Simulation summary

r2SCAN+rVV10 predicts that the reaction AsH3(g) + CH3* → AsH2* + CH4(g) (exchange with a surface group; the molecule's H atom bonds to the surface group's C atom, and the rest of the molecule stays on the surface) at a surface Al atom on otherwise clean AlAs(110) surface (a neighbouring As bears H, 1.36 nm² cell) has a d(H–C) at the TS (bond formed) of 1.44 Å, a R(As-H) in the transition-state geometry, bond broken of 1.82 Å, a R(Al-C) in the transition-state geometry, bond broken of 2.09 Å and a lower bound on the imaginary vibrational wavenumber of the transition state of 1094 cm-1.
r2SCAN+rVV10 predicts that the reaction H(g) + CH3* → CH4(g) (abstraction by a radical) at a surface C atom at a step's edge on otherwise H-passivated 4H-SiC(0001) surface with bilayer-high steps (a neighbouring C bears H, 2.62 nm² cell) has a d(H–C) at the TS (bond formed) of 1.52 Å, a R(C-C) in the transition-state geometry, bond broken of 1.90 Å and a lower bound on the imaginary vibrational wavenumber of the transition state of 1227 cm-1.
r2SCAN+rVV10 gives the reaction O-AlMeCl* + H2O → O-AlCl(OH)* + CH4 (co-reactant's ligand exchange; following O-H* + AlMe2Cl → O-AlMeCl* + CH4; the grafted Al is bonded to one O and one OH of the surface) on hydroxylated m-HfO₂(1̄11) with 2.3 terminal and 2.3 bridging OH groups per nm² (1.31 nm² cell) a d(H–C) at the TS (bond formed) of 1.44 Å, a d(Al–O) at the TS (bond formed) of 1.92 Å, a R(O-H) in the transition-state geometry, bond broken of 1.20 Å, a R(Al-C) in the transition-state geometry, bond broken of 2.13 Å and a lower bound on the imaginary vibrational wavenumber of the transition state of 1097 cm-1.